crystal  symmetry  system  method  volume per atom [A^3/atom]
rhombohedral Cd2InSbO6  R3, No. 146  uniaxial strain ∥ [0001]: +2.25%  HSE06  12.7
triclinic La4Pd3Rh  P-1, No. 2  -  HSE06  25.2